Computed values

## CoC2N4H2 (Pnnm, no. 58)
r2SCAN+rVV10 results
remark: the magnetic order is undecided
largest local moment: 2.53 μB
magnetic polarization J: 0.39 T
energetic preference for ferromagnetism over the lowest-lying alternative ordering: 3 meV per magnetic atom

## Ca3PdV4P8O32 (C2/m, no. 12)
r2SCAN+U results
remark: the magnetic order is undecided
largest local moment: 1.40 μB
magnetic polarization J: 0.04 T
energetic preference for ferromagnetism over the lowest-lying alternative ordering: -9 meV per magnetic atom

## WMgGdNaO6 (P2_1, no. 4)
r2SCAN+U results
largest local moment: 6.86 μB
magnetic polarization J: 0.00 T
energetic preference for ferromagnetism over the lowest-lying alternative ordering: -1 meV per magnetic atom

## Na2CuF4 (P21/c)
r2SCAN+U+rVV10 results
remark: the magnetic order is undecided
largest local moment: 0.80 μB
magnetic polarization J: 0.14 T
energetic preference for ferromagnetism over the lowest-lying alternative ordering: 0.0 meV per magnetic atom